| formula | symmetry | theory | result |
|---|---|---|---|
| Rh3Al intermetallic | I4/mmm | r2SCAN meta-GGA | field gradient Vzz (Al) -0.25 ×10²¹ V/m²; field gradient's asymmetry (Al) 0.00; quadrupole coupling size (Al) 0.892 MHz; highest NQR line (Al) 0.268 MHz |
| La3IrBr3 | I4132 | r2SCAN+rVV10 | field gradient Vzz (La) -4.28 ×10²¹ V/m²; field gradient's asymmetry (La) 0.98; quadrupole coupling size (La) 21.3 MHz; highest NQR line (La) 4.10 MHz; field gradient Vzz (Br) 3.91 ×10²¹ V/m²; field gradient's asymmetry (Br) 0.35 |
| RhCuAuIn intermetallic | Pmmm | r2SCAN meta-GGA | field gradient Vzz (In) 9.16 ×10²¹ V/m²; field gradient's asymmetry (In) 0.17; quadrupole coupling size (In) 171 MHz; highest NQR line (In) 28.4 MHz |
| Y2Ir4Ga3Sn intermetallic | P-4m2 | r2SCAN meta-GGA | field gradient Vzz (Y) 2.17 ×10²¹ V/m²; field gradient's asymmetry (Y) 0.11; field gradient Vzz (Sn) -4.81 ×10²¹ V/m²; field gradient's asymmetry (Sn) 0.00 |
| lithium cobalt tin oxide (Li4Co5SnO12) | C2/m | r2SCAN+U | field gradient Vzz (Li) 0.057 ×10²¹ V/m²; field gradient's asymmetry (Li) 0.28; quadrupole coupling size (Li) 0.055 MHz; highest NQR line (Li) 0.028 MHz; field gradient Vzz (Sn) 5.93 ×10²¹ V/m²; field gradient's asymmetry (Sn) 0.03 |
| KPa(PO4)2 | P-3 | r2SCAN meta-GGA | field gradient Vzz (K) 2.17 ×10²¹ V/m²; field gradient's asymmetry (K) 0.00; quadrupole coupling size (K) 3.17 MHz; highest NQR line (K) 1.58 MHz; field gradient Vzz (Pa) -25.6 ×10²¹ V/m²; field gradient's asymmetry (Pa) 0.00 |
| yttrium cobalt iridium silicide (Y2CoIr3Si4) | P-4m2 | r2SCAN meta-GGA | field gradient Vzz (Y) 4.48 ×10²¹ V/m²; field gradient's asymmetry (Y) 0.14; field gradient Vzz (Co) -4.79 ×10²¹ V/m²; field gradient's asymmetry (Co) 0.00; quadrupole coupling size (Co) 48.7 MHz; highest NQR line (Co) 10.4 MHz |
| lanthanum cobalt germanide (LaCoGe2) | Cmcm | r2SCAN meta-GGA | field gradient Vzz (La) 3.24 ×10²¹ V/m²; field gradient's asymmetry (La) 0.98; quadrupole coupling size (La) 16.1 MHz; highest NQR line (La) 3.10 MHz; field gradient Vzz (Co) -2.22 ×10²¹ V/m²; field gradient's asymmetry (Co) 0.46 |
| lanthanum yttrium titanium oxide (La3YTi4O14) | R-3m | r2SCAN meta-GGA | field gradient Vzz (La) -18.0 ×10²¹ V/m²; field gradient's asymmetry (La) 0.11; quadrupole coupling size (La) 89.8 MHz; highest NQR line (La) 19.2 MHz; field gradient Vzz (Y) -20.2 ×10²¹ V/m²; field gradient's asymmetry (Y) 0.00 |
| NaIn2VF6 | R-3m | r2SCAN+U | field gradient Vzz (Na) -0.23 ×10²¹ V/m²; field gradient's asymmetry (Na) 0.03; quadrupole coupling size (Na) 0.586 MHz; highest NQR line (Na) 0.293 MHz; field gradient Vzz (In) 0.27 ×10²¹ V/m²; field gradient's asymmetry (In) 0.07 |
| cobalt zirconium sulfide (CoZr3S6) | R-3 | r2SCAN meta-GGA | field gradient Vzz (Co) 1.70 ×10²¹ V/m²; field gradient's asymmetry (Co) 0.00; quadrupole coupling size (Co) 17.3 MHz; highest NQR line (Co) 3.70 MHz; field gradient Vzz (S) 3.01 ×10²¹ V/m²; field gradient's asymmetry (S) 0.49 |
| barium silver telluride (BaAg2Te2) | I4/mmm | r2SCAN+rVV10 | field gradient Vzz (Te) 11.4 ×10²¹ V/m²; field gradient's asymmetry (Te) 0.00 |